First-principles data

r2SCAN predicts that 4H-SiC (started as P63mc (form 2)) (remark: doubtful: it includes the strain energy of another functional's geometry) has an energy relative to the R3m phase of 0.21 meV/atom.